orthorhombic Sr2Cu3AgTe4 (C222) | r2SCAN | hole effective mass (harmonic mean over directions): 0.507 m_e | highest Γ-point phonon frequency of the simulation cell: 150.3 cm⁻¹
rhombohedral NaLuP2O6 (R3) | GAM | hole effective mass (harmonic mean over directions): 3.716 m_e
rhombohedral ordered Cd0.6Hg0.4S0.6Se0.4 (R3m) | HLE17 | hole effective mass (harmonic mean over directions): 0.281 m_e
CuGa2S3Br (Cm) | PBEsol (remark: doubtful) | hole effective mass (harmonic mean over directions): 0.919 m_e
tetragonal calcium disulfide (I4/mcm) | TPSS | hole effective mass (harmonic mean over directions): 0.469 m_e
tetragonal ordered Cs0.5Rb0.5GaO2 (I-4) | LDA | hole effective mass (harmonic mean over directions): 2.038 m_e
rhombohedral Ca2HgO3 (R-3m) | r²SCAN+D3(BJ)-ATM | hole effective mass (harmonic mean over directions): 1.134 m_e
LaMoN3 (Pmc21) | PBEsol (remark: doubtful: it relaxed to a cell whose proportions differ from the given one's by over 8%) | hole effective mass (harmonic mean over directions): 0.857 m_e
Cs3TlF4 (R3m) | PBEsol+D3(BJ) | hole effective mass (harmonic mean over directions): 1.212 m_e
monoclinic BaSr2Pb3Se4S2 (C2) | PBEsol | hole effective mass (harmonic mean over directions): 0.331 m_e | arithmetic mean of the Voigt and Reuss shear moduli: 27.05 GPa | E_VRH: 68.74 GPa | highest Γ-point phonon frequency of the simulation cell: 204.2 cm⁻¹ | BaSr2Pb3S6–BaSr2Pb3Se6 mixing energy (C2/m endmembers as reference): 6.918 meV atom⁻¹ | Poisson's ratio (Voigt–Reuss–Hill average): 0.271
tetragonal ordered MgInBr2.5Cl0.5 (I4/mmm) | GAM (remark: doubtful) | hole effective mass (harmonic mean over directions): 1.282 m_e
Li2CdGeSe2S2 (P1) | PBEsol | hole effective mass (harmonic mean over directions): 0.564 m_e | arithmetic mean of the Voigt and Reuss shear moduli: 14.73 GPa | E_VRH: 39.08 GPa | Poisson's ratio (Voigt–Reuss–Hill average): 0.326 | longitudinal sound velocity v_l (polycrystalline): 3.852 km/s
tetragonal FrAgHgS2 (I-4m2) | TPSS | hole effective mass (harmonic mean over directions): 0.410 m_e
tetragonal Rb2CdF2Cl2 (I4/mmm) | PBEsol | hole effective mass (harmonic mean over directions): 3.567 m_e | arithmetic mean of the Voigt and Reuss shear moduli: 12.38 GPa | E_VRH: 32.21 GPa | C11: 58.20 GPa | C12: 25.56 GPa
orthorhombic ordered FrCs3Te1.5Se0.5 (Fmm2) | r2SCAN (remark: doubtful) | hole effective mass (harmonic mean over directions): 2.007 m_e
Cu2InBTe4 (I-4) | PBEsol | hole effective mass (harmonic mean over directions): 0.154 m_e | arithmetic mean of the Voigt and Reuss shear moduli: 27.62 GPa | E_VRH: 72.16 GPa | C11: 86.83 GPa | C12: 47.86 GPa | C13: 50.59 GPa
monoclinic MgCdZnTe2Se (C2) | r2SCAN | hole effective mass (harmonic mean over directions): 0.340 m_e | highest Γ-point phonon frequency of the simulation cell: 291.6 cm⁻¹ | MgCdZnSe3–MgCdZnTe3 mixing energy (Imm2 endmembers as reference): 18.52 meV atom⁻¹
rhombohedral Sn3S5Se (R3) | LDA | hole effective mass (harmonic mean over directions): 0.525 m_e | arithmetic mean of the Voigt and Reuss shear moduli: 25.07 GPa | E_VRH: 62.53 GPa | C11: 135.7 GPa | C12: 36.38 GPa
trigonal MgHg2Zn3Se6 (P3m1) | r²SCAN+D4 | hole effective mass (harmonic mean over directions): 0.284 m_e
orthorhombic InSbSe3 (Cmc21) | r²SCAN+D4 | hole effective mass (harmonic mean over directions): 0.446 m_e
monoclinic ordered AlSe0.5S0.5 (P2/m) | BLYP+D3(BJ) | hole effective mass (harmonic mean over directions): 0.439 m_e | arithmetic mean of the Voigt and Reuss shear moduli: 23.18 GPa | E_VRH: 58.62 GPa | highest Γ-point phonon frequency of the simulation cell: 484.9 cm⁻¹ | Poisson's ratio (Voigt–Reuss–Hill average): 0.265
tetragonal ordered Zr2Ni2Al0.5Ga0.5Sb (I-4) | r2SCAN (remark: doubtful) | hole effective mass (harmonic mean over directions): 1.383 m_e
orthorhombic Al6NP5 (Pmm2) | v2-sregTM | hole effective mass (harmonic mean over directions): 0.441 m_e
rhombohedral ordered LiMg0.5Zn0.5N (R3m) | PBEsol | hole effective mass (harmonic mean over directions): 0.465 m_e | arithmetic mean of the Voigt and Reuss shear moduli: 87.00 GPa | E_VRH: 207.5 GPa | C11: 225.0 GPa | C12: 50.16 GPa